DFT results

compound; symmetry; functional; result
rhombohedral Hf2AlN; #166; r2SCAN meta-GGA; heat of formation -1.10 eV atom⁻¹
tetragonal La2Sc4Si3O2; #139; r2SCAN meta-GGA; "partial DOS of La 5d states at EF per eV and La atom 0.41; partial DOS of La 4f states at EF per eV and La atom 0.067; partial DOS of Sc 3d states at EF per eV and Sc atom 0.50; partial DOS of Si 3p states at EF per eV and Si atom 0.15; partial DOS of O 2p states at EF per eV and O atom 0.024"